Simulation summary

| Compound | Symmetry | Case | Theory | Remark | Result |
|---|---|---|---|---|---|
| 4H-SiC | - | Si_C–B_C complex, 4H polytype, charge 0, spin 1/2, on the quasi-cubic site of C and the quasi-cubic site of C, about C1 symmetry, nucleus: Si with 3 C at 1.88 to 1.89 Å and 1 B at 1.98 Å, 1.98 Å from the atom with the most spin | hybrid DFT (HSE06) | the isotropic part lacks core polarization | principal ²⁹Si hyperfine value (smallest in size) -61.5 MHz; principal ²⁹Si hyperfine value (middle in size) -63.8 MHz; principal ²⁹Si hyperfine value (largest in size) -110 MHz |
| gas-phase silyl group transfer between MoCl4 and Si2Cl6 producing Mo(SiCl3)Cl3 and SiCl4 | - | - | ωB97M-V//ωB97X-D3(BJ) | not checked against measurements | reaction enthalpy at 298 K -28.0 kJ/mol; Gibbs energy of reaction at 100 °C and 1 bar -26.7 kJ/mol; Gibbs energy of reaction at 200 °C and 1 bar -26.5 kJ/mol; Gibbs energy of reaction at 300 °C and 1 bar -26.4 kJ/mol; Gibbs energy of reaction at 400 °C and 1 bar -26.3 kJ/mol |
| clean Cu(111) | - | O atom (in C6H5CoO; bonded to C) of the adsorbed product of the step CoCp(CO)2 → Co(C5H5)(CO)* + CO*, adsorption density 1.14 nm⁻² | RPBE ΔSCF on r2SCAN+rVV10 geometries | its lab check passed, but had no case like this; not fully relaxed in its magnetic state; the product may have lower forms | core-level O 1s binding energy (from the Fermi level, calibrated to one measured line) 531.53 eV |
| gaseous IrH(CO) | - | name: carbonylhydridoiridium | binary-encounter-Bethe (BEB) theory on G0W0 levels//ωB97X-D3(BJ) | not checked against measurements | electron-impact ionization rate coefficient (Maxwellian electrons, kT = 2 eV) 7.8e-16 m³/s; electron-impact ionization rate coefficient (Maxwellian electrons, kT = 3 eV) 4.6e-15 m³/s; electron-impact ionization rate coefficient (Maxwellian electrons, kT = 5 eV) 2.2e-14 m³/s; electron-impact ionization rate coefficient (Maxwellian electrons, kT = 10 eV) 9.4e-14 m³/s |
| zinc-blende InP | F-43m | interstitial S, in the lowest form on its migration path | hybrid DFT (HSE06) | the same calculation in r2SCAN missed its lab check | lowest principal value of the elastic dipole (positive if it expands the crystal) (charge 0) 5.0 eV; middle principal value of the elastic dipole (positive if it expands the crystal) (charge 0) 5.2 eV; highest principal value of the elastic dipole (positive if it expands the crystal) (charge 0) 18.2 eV |
| a single Na adatom on TiN(111), with a full layer of O in the places of the next N | - | - | rev-vdW-DF2 | the same calculation in r2SCAN+rVV10 missed its lab check on barriers; an idealized termination | hopping diffusion barrier in the easiest direction 0.135 eV |
| a-InGaZnO (In:Ga:Zn = 2:1:3) | - | O atom (bonded to 3 Zn; 3.60 Å from the defect) at an O vacancy (charge +2; the missing O was bonded to 2 In and 1 Zn; nearest metals Zn at 2.3 Å, In at 2.3 Å, In at 2.8 Å, In at 3.1 Å and In at 3.2 Å) | DFT (r2SCAN) | such values missed their lab check; a learned potential made the glass | quadrupole coupling C_Q of ¹⁷O 4.78 MHz; field-gradient asymmetry η 0.56 |
| InSb (F-43m) with Se on 3.12% of the Sb sites (4.5×10²⁰ cm⁻³) | - | periodic array of neutral dopants, at the undoped r2SCAN+rVV10 lattice, no spin-orbit coupling | HSE06 on r2SCAN geometries | not checked against measurements | shift of the valence band edge on doping (aligned at the host's cores) -0.067 eV; spectral weight kept by the valence band edge 97 %; share of the valence band edge on Se 1.0 %; shift of the conduction band edge on doping (aligned at the host's cores) -0.194 eV; spectral weight kept by the conduction band edge 89 %; share of the conduction band edge on Se 2.0 % |
| clean (110) surface of In0.5Ga0.5As | - | C atom (bonded to H, N and C; one of 2 alike) of intact adsorbed pyridine, adsorption density 0.69 nm⁻² | r2SCAN ΔSCF on r2SCAN+rVV10 geometries | not checked against measurements; the alloy is an ordered stand-in | initial-state part of the C 1s shift (relative to C bonded to H, N and C in gaseous pyridine) 1.69 eV |
| atomic W adsorbed on Si-terminated tetragonal WSi2(112) precovered with 14.5 Si per nm² | - | 1.24 nm² cell | optB88-vdW//rev-vdW-DF2 | the same calculation in rev-vdW-DF2 missed its lab check on clean surfaces; an adsorbed state may be short-lived; the search may have missed a lower arrangement of the layer | formation energy (against W(s)) 0.88 eV; change in adsorption energy from the clean surface (positive if weaker) -0.56 eV |
| O-enriched TiN(001)/monoclinic HfO2(010)/TiN(001) heterostructure (O excess of 7.5 nm⁻²) | - | Hf atom (bonded to 6 O at 2.06 to 2.19 Å; 2.5 Å from the defect's centre; 3.0 Å into the monoclinic HfO2(010) from the electrode's outer plane) at C on O's site (1.0 Å outside the electrode's outer plane) in a stack | PBEsol ΔSCF on r2SCAN geometries | atoms' shifts narrowly missed their lab check; one small model of the interface; includes a wider rearrangement of the stack; atoms move off their sites; the frozen core made Hf's shifts 21% too large in test molecules | core-level Hf 4f binding-energy shift (relative to the same atom without the defect) 0.07 eV; initial-state part of the Hf 4f shift (relative to the same atom without the defect) 0.39 eV; final-state (screening) part of the Hf 4f shift (relative to the same atom without the defect) -0.32 eV |
| Se-site-doped 2H-MoSe2 (P63/mmc) with an atomic ratio F/(Se + F) of 2.08% (6.7×10²⁰ cm⁻³) | - | bulk layered crystal, periodic array of neutral dopants, at the undoped r2SCAN+rVV10 lattice, a competing form, site symmetry 3m | r2SCAN+rVV10 | not checked against measurements | energy relative to the preferred form with site symmetry m 0.21 eV; mean nearest-neighbor distance of F 2.273 Å; displacement of F from the lattice site 0.41 Å; magnetic moment per dopant 0.92 μB |
| bixbyite In2O3 | Ia-3 | Mn on In's site, C2-symmetric In site, charge +1, 3 unpaired electrons, no free-carrier scattering, 1e20 defects/cm³, 300 K, relaxation-time approximation | PBEsol (partly with r2SCAN force constants) + T-matrix and Boltzmann transport | the same calculation in r2SCAN missed its lab check on dopants that give free carriers; the defect's scattering is probably a little low; leaves out scattering by the defect's spin or reorientation | phonon frequency (below which 50% of the heat is carried) 1.4 THz; phonon mean free path (below which 50% of the heat is carried) 130 nm |
| amorphous InGaZnO4 (cooled at 3 K/ps) | - | O atom (bonded to 1 In and 2 Ga; 3.63 Å from the defect) at an O vacancy with one H 2.4 Å away (charge -1; as H on metal; the missing O was bonded to 2 Ga and 1 Zn; the metals nearest to the vacant site are Zn at 1.4 Å, Ga at 1.4 Å, Ga at 2.0 Å, Zn at 3.4 Å and Zn at 3.7 Å) | DFT (r2SCAN) | not checked against measurements; a learned potential made the glass; it may ionize in a larger cell; metals trap two of the electrons, and in HSE06 such forms are almost never as stable as charge +1; without the cell's charged background, about 0.2 eV higher per unit of positive charge; with the core hole its sign may differ | initial-state O 1s binding-energy shift (relative to its element's mean in the defect-free film) 0.07 eV; initial-state O 1s binding-energy shift (relative to the same atom without the defect) -0.04 eV |
| 4-cation-layer (0001) free-standing slab of La2O3 in the hexagonal P-3m1 phase | - | indexed on a 3.9 × 3.9 × 6.1 Å cell, 2×2 supercell, 3 O per face replaced by NH, per 53 Å² cell | PBEsol on r2SCAN+rVV10 geometries | not checked against measurements; sensitive to the arrangement of H | magnitude of the difference between its faces' vacuum levels 0.00 eV |
| WN | Pm-3m, #221 | Hf dissolved, Δμi ≤ 0 and vacancy E_f ≥ 0 as the only bounds on the rich limits, no limits from other compounds | DFT (r2SCAN) | not checked against measurements; this route is in doubt | equilibrium activation energy of diffusion as an interstitial, from its most stable site (W-rich) 6.30 eV; equilibrium activation energy of diffusion as an interstitial, from its most stable site (N-rich) 7.09 eV |
| Si–O bond cleavage in Si(OH)2F-OSi(OH)3 (a cluster model of SiO2) by HF2⁻ in aqueous solution | - | 6 extra explicit H2O, [etchant] = 1 M, associative pathway | r2SCAN-D4/SMD//B3LYP-D4 | this method missed its lab check | Gibbs energy of the reactant complex relative to the separated reactants (25 °C) -22.6 kJ/mol; Gibbs energy of the first transition state relative to the separated reactants (Si-F forms and H transfer, 25 °C) 20.5 kJ/mol; Gibbs energy of the intermediate relative to the separated reactants (adduct, 25 °C) -6.5 kJ/mol; Gibbs energy of the second transition state relative to the separated reactants (Si-O breaks and H transfer, 25 °C) 19.1 kJ/mol; Gibbs energy of the product complex relative to the separated reactants (25 °C) -20.7 kJ/mol |
| conversion of adsorbed RuF5 and adsorbed AlH2 into adsorbed RuF4 and adsorbed AlH2F on Al/Ru-terminated RuAl(110) | - | - | harmonic transition-state theory on optB88-vdW//rev-vdW-DF2 | the same calculation in rev-vdW-DF2 missed its lab check on barriers; the saddle has no imaginary mode on a rigid slab | log10 of the backward rate constant in s⁻¹ (300 °C, per site at unit coverages) -9.2 |
| scandium-doped Hf0.5Zr0.5O2 in the polar Pca2_1 phase, Sc on 12.5% of cation sites with compensating V_O on 3.12% of O sites | - | ε = +2% (biaxial), (111) film, Hf14Zr14Sc4O62 SQS supercell, uniform P reversal, spacer and polar layers trading places | r2SCAN+rVV10 | the polar phase is strongly distorted | volume per cation site (at the transition state) 33.97 Å³; theoretical band gap (at the transition state) 4.18 eV |
| Ge(100)-(2×1) with every dimer capped by one OH and one H, the OH groups aligned on one side of the row | - | C atom (in C2H6Al; bonded to 3 H and Al; one of 2 alike) of the adsorbed product of the step O-H* + AlMe3 → O-AlMe2* + CH4, adsorption density 0.78 nm⁻² | r2SCAN ΔSCF on r2SCAN+rVV10 geometries | its lab check passed, but had no case like this; the product may have lower forms | core-level C 1s binding energy (from the vacuum level of the adsorbate-free surface, calibrated to one measured line) 287.73 eV |
| surface-fluorinated β-Ga2O3(010), 11.6 F nm⁻² | - | ligand transfer F* + SiBr(CH3)3 → Br* + SiF(CH3)3, which hands Br to a top Ga atom (originally bonded to 3 F and 2 O), 1.37 nm² surface cell | r2SCAN+rVV10 | the surface is metastable, as it has a lower form | zero-point correction to the activation barrier (from the adsorbed state) -0.01 eV; zero-point correction to the transition-state energy (relative to the separated reactants) -0.01 eV; zero-point correction to the adsorption energy before reaction 0 eV |
| stepped Mo(110) surface with a single Zn adatom at a close-packed step | - | - | transition-state theory on RPBE with r2SCAN+rVV10's prefactor | the same calculation in r2SCAN+rVV10 missed its lab check on barriers | rate per path of hopping on the terrace (25 °C) 1.5e+09 s⁻¹; rate per path of hopping on the terrace (100 °C) 6.3e+09 s⁻¹; rate per path of hopping on the terrace (250 °C) 3.2e+10 s⁻¹; rate per path of hopping on the terrace (400 °C) 7.9e+10 s⁻¹ |
| isolated Mn adatom on a 1T-PtSe2 monolayer | - | - | rev-vdW-DF2 | the same calculation in r2SCAN+rVV10 missed its lab check on barriers; the adatom is metastable, as it's lower once it enters or rearranges the surface; it may sink or react before it hops | hopping diffusion barrier in the easiest direction 0.310 eV |
| Mg_6/ML-MoSe2 (ML = monolayer) | - | not reacted with the substrate | r2SCAN+rVV10 | this method missed its lab check; a larger cell may hold a lower, longer shape; rests on an intact structure that is metastable against reacting with the surface | energy of the heaped or upright form less the flat-lying form 0.00 eV |